Simulation summary

PrCuSn [P6$_3$/mmc]; r²SCAN+SOC (remark: The undoped crystal's own electrons and holes change the coefficient by 10 μV/K or more up to 10²¹ per cm³ at 300 K, up to 10²¹ at 600 K and up to 10²¹ at 900 K, and the second set's often at heavier doping and lower temperature too. Those values, of which some even have their sign reversed, hang on the overlap, and on giving electrons and holes the same relaxation time. r2SCAN can close a real gap. In the DFT code and without spin-orbit coupling, HSE06 gives these bands no gap); intrinsic electrical conductivity in the a direction divided by the relaxation time at room temperature 170 ×10¹⁸ per Ω m s; intrinsic electrical conductivity in the a direction divided by the relaxation time at 600 K 170 ×10¹⁸ per Ω m s; intrinsic electrical conductivity in the a direction divided by the relaxation time at 900 K 170 ×10¹⁸ per Ω m s; intrinsic c-axis conductivity normalised by the relaxation time τ at room temperature 58 ×10¹⁸ per Ω m s; intrinsic c-axis conductivity normalised by the relaxation time τ at 600 K 61 ×10¹⁸ per Ω m s; intrinsic c-axis conductivity normalised by the relaxation time τ at 900 K 69 ×10¹⁸ per Ω m s
Ba$_3$Te$_2$S [P$\bar{3}$m1]; r²SCAN and r²SCAN+rVV10; ω$_{LO}$,max 216 cm^-1
CuUO$_4$ (copper uranate) [P2$_1$/c]; HSE06; electronic part of the relative permittivity (ε$_{el}$) 4.66; refractive index 2.16; birefringence 0.077; sub-bandgap reflectance 0.135; α$_{el}$ 10.3 Å³ per formula unit
CoTaTe$_2$ [P3m1], conduction electrons; HSE06+SOC; Seebeck coefficient S at room temperature and doping concentration 1e+18 cm⁻³ -644 uV/K; Seebeck coefficient S at room temperature and doping concentration 1e+19 cm⁻³ -447 uV/K; Seebeck coefficient S at room temperature and doping concentration 1e+20 cm⁻³ -262 uV/K; Seebeck coefficient S at room temperature and doping concentration 1e+21 cm⁻³ -125 uV/K
Li$_2$CoGeS$_4$ [Pc]; r²SCAN; enthalpy of formation -0.91 eV per atom
ThAgPO [P4/nmm]; r²SCAN; phonon band center 206 cm^-1; Debye temperature Θ$_D$ based on the mean phonon frequency ⟨ω⟩ 395 K; largest frequency gap in the phonon band structure 0 cm^-1; E$_{ZPE}$ 38.3 meV/atom; isochoric specific heat capacity (298 K) 0.233 J g⁻¹ K⁻¹
WTe$_2$ (tungsten ditelluride) [P$\bar{6}$m2]; HSE06+SOC; ratio of electrical conductivity to relaxation time at 600 K without doping 0.00078 ×10¹⁸ per Ω m s; ratio of electrical conductivity to relaxation time at 900 K without doping 0.032 ×10¹⁸ per Ω m s
15R-silicon carbide [R3m], conduction electrons; HSE06+SOC; Seebeck coefficient S at T = 900 K and doping concentration 1e+18 cm⁻³ -613 uV/K; Seebeck coefficient S at T = 900 K and doping concentration 1e+19 cm⁻³ -416 uV/K; Seebeck coefficient S at T = 900 K and doping concentration 1e+20 cm⁻³ -225 uV/K; Seebeck coefficient S at T = 900 K and doping concentration 1e+21 cm⁻³ -78 uV/K